First-principles data

3C-SiC, Ru interstitial (Ru_i), in the lowest form on its migration path by r²SCAN (remark: a rival form or path lies close; not checked against measurements) => relaxation volume (charge state +2, electron reservoir at the VBM) 13.3 Å3, relaxation volume at charge +2, Fermi level at the bottom of the conduction band 12.4 Å3
c-Si, Tc interstitial (Tc_i), in its lowest form at each charge by r²SCAN => relaxation volume of the defect with charge 0 0.8 Å3, biaxial strain coefficient of the defect formation energy ((001) plane, tensile positive), lowest value over all orientations, charge state 0 -18 meV/%, biaxial strain coefficient of the defect formation energy ((001) plane, tensile positive), highest value over all orientations, charge state 0 0 meV/%, strain sensitivity of the defect formation energy under [110] uniaxial tensile stress, signed minimum over orientations (q = 0) -9 meV/%, rate of change of the formation energy with uniaxial-stress tensile strain along [110], q = 0, highest value over orientations 0 meV/%
monoclinic HfO2 (P21/c, #14), Nb–vacancy complex (Nb_Hf–V_Hf), in the lowest form on its migration path by r²SCAN (remark: a rival form or path lies close; not checked against measurements) => relaxation volume (charge state -3, electron reservoir at the VBM) 5.5 Å3, relaxation volume at charge -3, Fermi level at the bottom of the conduction band 2.9 Å3
α-GaN, antisite Ga on the N sublattice (Ga_N), in its lowest form at each charge by HSE06 (remark: not checked against measurements) => relaxation volume of the defect with charge 0 18.6 Å3, rate of change of formation energy with (001) in-plane biaxial tensile strain at charge 0 -248 meV/%, slope of defect formation energy vs. axial tensile strain, uniaxial stress in the [100] direction, q = 0 -84 meV/%
wurtzite AlN, Si–vacancy complex (Si_Al–V_Al), in its lowest form at each charge by HSE06 (remark: not checked against measurements) => relaxation volume (charge state -2, electron reservoir at the VBM) 1.9 Å3, relaxation volume at charge -2, Fermi level at the bottom of the conduction band -12.1 Å3, ∂E^f/∂ε_biax, (001) plane, tensile ε > 0, q = -2, EF = VBM -312 meV/%, dE_f/dε for uniaxial stress ∥ [100] (ε > 0 in tension, q = -2, EF = E_VBM, min. over orientations) -130 meV/%, maximum strain derivative of the defect formation energy over orientations, uniaxial tension along [100], charge state -2, Fermi level at the VBM -99 meV/%
alpha-Al2O3, Al-site Cu (Cu_Al), in its lowest form at each charge by r²SCAN (remark: not checked against measurements) => relaxation volume of the defect with charge 0 2.4 Å3
diamond (C), B–H complex (B_C–H_i), in its lowest form at each charge by HSE06 (remark: the pair may not be bound) => relaxation volume (charge state -2, electron reservoir at the VBM) 7.3 Å3, relaxation volume at charge -2, Fermi level at the bottom of the conduction band 5.6 Å3, (dE_f/dε_∥)_min over orientations, (001) biaxial strain, tension positive, q = -2, EF = E_VBM -393 meV/%, upper bound over defect orientations of the formation energy change per unit tensile biaxial strain in the (001) plane, charge -2, Fermi level at VBM -348 meV/%, dE_f/dε for uniaxial stress ∥ [110] (ε > 0 in tension, q = -2, EF = E_VBM, min. over orientations) -329 meV/%, maximum strain derivative of the defect formation energy over orientations, uniaxial tension along [110], charge state -2, Fermi level at the VBM -56 meV/%